First-principles data

trigonal Ca2CuZn6 (space group P-3m1) by DFT-HSE06 → theoretical band gap 0.00 eV
tetragonal NbW2Mo5 (space group I4/mmm) by DFT-HSE06 → theoretical band gap 0.00 eV